Calculated properties

| crystal | space group | functional | remark | mixing energy relative to P and As in the Cmce structure [meV per atom] |
|---|---|---|---|---|
| As₇P | P1 | HSE06+D3(BJ) | doubtful: it includes the strain energy of another functional's geometry | 15.42 |